harmonic transition-state theory on optB88-vdW//rev-vdW-DF2 predicts that the reaction Ru(cymene)* → Ru* + cymene* on Ru(10-15) (cymene: p-cymene) (remark: the same calculation in rev-vdW-DF2 missed its lab check on barriers; an adsorbate's ring lies on the surface, and has nearly left its metal; DFT didn't follow the whole path; an earlier saddle may be higher) has a log10 of the forward rate constant in s⁻¹ at 200 °C of 1.3, a log10 of the forward rate constant in s⁻¹ at 300 °C of 3.5 and a log10 of the forward rate constant in s⁻¹ at 400 °C of 5.0.
PBEsol ΔSCF on r2SCAN+rVV10 geometries gives an N atom (bonded to 2 C and Zr; N-C 1.45 Å, N-Zr 2.08 Å) of intact adsorbed Zr(NMe2)4 on Cu(111) (clean surface) (coverage 0.67 per nm²) (remark: not checked against measurements; the hole is probably overscreened in this small cell; a charge-transfer final state, so the main line may lie higher) a N 1s XPS chemical shift vs. N bonded to 2 C and Zr in gas-phase Zr[N(CH3)2]4 (adsorbate-free surface work function added) of 0.00 eV.
PBEsol ΔSCF on r2SCAN+rVV10 geometries gives a surface Hf atom (bonded to 5 O, and to N of the adsorbate; 0.6 Å below the adsorbate-free surface's top heavy atom; one of 2 alike) beside reacted Ta(NMe2)5 (split into C8H24N4Ta (on Hf and O) and C2H6N (on Hf)) on bare m-HfO<sub>2</sub>(001) surface (coverage 0.95 per nm²) (remark: its lab check passed, but had no case like this; the surface is metastable, as it has a lower form; includes a rearrangement of the slab; other products may be lower; less sure for a transition metal in a compound) a Hf 4f7/2 BE shift from the substrate signal of -0.44 eV.
ωB97M-V/SMD//B3LYP-D4 gives the aqueous HF + H<sub>3</sub>O⁺ etch step on an oxidized Mo nitride surface (cluster MoO<sub>2</sub>(OH)-NHMoO<sub>2</sub>OH, Mo-N bond broken) (3 further explicit waters, etchant at 1 mol/L, its parts already together, a path on which the metal first binds the new group) (remark: this method missed its lab check; the metal has fewer neighbors than in many solids, so may react far more easily than its film; the metal may hold too few waters; ωB97M-V's barriers on metals are below measured ones; forms with a further bridge, which can be much lower, were left out) an in vacuo electronic energy contribution to the free energy of activation at 25 °C of 1.5 kJ mol⁻¹, an implicit solvation contribution to the free energy barrier at 25 °C of 38.1 kJ mol⁻¹, a zero-point energy contribution to the Gibbs free energy of activation at 25 °C of -5.1 kJ mol⁻¹, a thermal enthalpy component of the free energy barrier at 25 °C of -1.8 kJ mol⁻¹ and an entropic component of the activation free energy (−TΔS, 25 °C) of 2.8 kJ mol⁻¹.
B3LYP-D4/C-PCM with 12 explicit outer waters gives aqueous [FeI2(H2O)4]⁺ (octahedral, sextet) an average iron–iodine bond length of 2.748 Å, an average Fe–O<sub>w</sub> bond distance of 2.089 Å, a number of solute–H···OH₂ hydrogen bonds to the outer waters of 7 and a number of H-bonds accepted by the solute from the outer waters of 5.
r2SCAN meta-GGA gives interstitial Ar in TaC (space group Fm-3m) (another low site, Ar takes a site of C and pushes that atom out, Ar next to 6 Ta and 6 C, host C displaced off the lattice sites, 0.40 Å from the nearest ideal C site) (remark: not checked against measurements; the small cell strains the interstitial, raising its energy) a ΔE vs. r2SCAN ground-state site (Ar coordinated by 6 C + 6 Ta, off-site host C), excl. ZPE of 0.10 eV.
r2SCAN meta-GGA predicts that a freestanding (101) thin film (t = 1.27 nm) of Os<sub>2</sub>Al<sub>3</sub> (space group I4/mmm) (21 atomic layers, both faces Al-terminated and cut 0.59 Å above the next Al layer, 300 K, current along [010], by projection on atomic spheres) (remark: magnetic here, unlike the bulk, perhaps spuriously; functionals differ widely on its moments) has a ballistic conductance projected onto layer 7 from the top (Al), normalised to the total of 1.2 %, a ballistic conductance projected onto layer 8 from the top (Os), normalised to the total of 11.2 %, a ballistic conductance projected onto layer 9 from the top (Os), normalised to the total of 10.3 %, a ballistic conductance projected onto layer 10 from the top (Al), normalised to the total of 1.2 %, a ballistic conductance projected onto layer 11 from the top (Al), normalised to the total of 0.4 % and a ballistic conductance projected onto layer 12 from the top (Al), normalised to the total of 1.2 %.
r2SCAN+rVV10 gives an orthorhombic (Pca2_1) Hf<sub>0.5</sub>Zr<sub>0.5</sub>O<sub>2</sub>(001) ferroelectric capacitor with Ti-terminated TiN(111) electrodes at zero bias (8 cation planes thick, ordered alloy, rock-salt TiN strained to fit the film, abrupt single-domain model, polarization counted from cubic fluorite, with Sc in place of all the outermost cations and 1/2 O removed for each outermost cation at its top interface) (remark: not checked against measurements; electrons in the film probably pin an interface's barrier) a difference in average electron barrier height of the two interfaces (polarization up minus down) of -0.58 eV.
PBEsol on HSE06 geometries predicts that K on the Zn site in wurtzite zinc monoxide (space group P6<sub>3</sub>mc) (charge 0, spin 1/2, about Cs symmetry, nucleus: Zn with 4 O at 1.93 to 2.04 Å, 2.04 Å from the atom with the most spin, mean of 2 alike) (remark: another electronic state than HSE06's) has a zinc-67 nuclear quadrupole coupling constant (NQCC) of 17.3 MHz and a Voronoi spin population of the atom of 0.008 electrons.
G0W0@ωB97X-D3(BJ)//ωB97X-D3(BJ) gives gaseous MoCpMe (name: (cyclopentadienyl)(methyl)molybdenum) (remark: not checked against measurements) a binding energy of occupied level 7, counted from the highest, with levels of like energy grouped of 9.7 eV, a binding energy of occupied level 8, counted from the highest, with levels of like energy grouped of 9.9 eV, a binding energy of occupied level 9, counted from the highest, with levels of like energy grouped of 13.1 eV, a binding energy of occupied level 10, counted from the highest, with levels of like energy grouped of 13.3 eV, a binding energy of occupied level 11, counted from the highest, with levels of like energy grouped of 13.3 eV and a binding energy of occupied level 12, counted from the highest, with levels of like energy grouped of 14.1 eV.
r2SCAN + T-matrix and Boltzmann transport gives Ni on Ga's site in beta-Ga2O3 (space group C2/m) (octahedral Ga site, charge +1, no free-carrier scattering, 1e20 defects/cm³, averaged over directions) (remark: this method missed its lab check on dopants that give free carriers; the change in the bonds probably reaches beyond the atoms calculated) a lattice thermal conductivity κ<sub>L</sub> at 300 K in the mass-only approximation for defect scattering of 18.7 W/(m·K).
r2SCAN+rVV10 predicts that wurtzite-structure CaO with 4 of its Ca atoms replaced by Zn, 16 formula units per cell (one quasi-random cell, stress-free, space group P1) (remark: not checked against measurements; the wurtzite cell's phonons weren't tested) has a mean bond distance around Ca of 2.287 Å, an effective coordination number (ECoN) of Ca of 4.8, a mean bond distance around Zn of 2.051 Å and an effective coordination number (ECoN) of Zn of 3.9.